1. monoclinic nickel bismuth selenide (Ni₃Bi₂Se₂) (C2/m, no. 12), Pd on the Ni site (Pd_Ni) (site 1 of 3), 1 in every 12 substituted: r2SCAN average DOS within approximately ±0.4 eV of the Fermi level 0.333 states/eV per atom
2. A15 Ta3Au (Pm-3n), Pt substituting for Ta, 1 in 24: HSE06 average DOS within approximately ±0.4 eV of the Fermi level 0.767 states/eV per atom
3. tetragonal yttrium scandium aluminum carbide (YSc₂AlC) (P4/mmm, no. 123), neutral Al self-interstitial (Alᵢ), 30 atoms per supercell: r2SCAN average DOS within approximately ±0.4 eV of the Fermi level 0.342 states/eV per atom
4. tetragonal hafnium antimonide (Hf₃Sb) (I4̄, no. 82): r2SCAN average DOS within approximately ±0.4 eV of the Fermi level 0.611 states/eV per atom
5. HfPt4Se10 (P-3m1): rev-vdW-DF2 average DOS within approximately ±0.4 eV of the Fermi level 0.209 states/eV per atom
6. tetragonal Fe₂RhPd intermetallic (P4/mmm, no. 123), Pt on the Pd site (Pt_Pd), 1 in every 8 substituted: HSE06 average DOS within approximately ±0.4 eV of the Fermi level 0.343 states/eV per atom, net spin magnetisation per cell 0.000 μB, maximum atom-resolved spin moment 3.648 μB
7. tetragonal scandium titanium tin oxide (Sc₂Ti₂Sn₂O) (I4/mmm, no. 139), N on the O site (N_O), 1 in every 5 substituted: PBEsol average DOS within approximately ±0.4 eV of the Fermi level 0.808 states/eV per atom
8. monoclinic hafnium zirconium tantalum nitride (HfZr₃Ta₂N₆) (Cm, no. 8), S on the N site (S_N) (next to 2 Hf, 2 Ta and 2 Zr), 1 in every 18 substituted: HSE06 average DOS within approximately ±0.4 eV of the Fermi level 0.282 states/eV per atom